DFT results

K$_{2}$O(111)/Pd$_{3}$P$_{2}$S$_{8}$(0001) | r2SCAN+rVV10 with HSE06 band edges | VBO (film − the substrate): 0.780 eV | CBO (film − the substrate): 1.47 eV
Mo$_{2}$B(001)/BeS(100) interface | r2SCAN+rVV10 (remark: this method failed a lab check: work of separation) | work of separation: 2.18 J m⁻²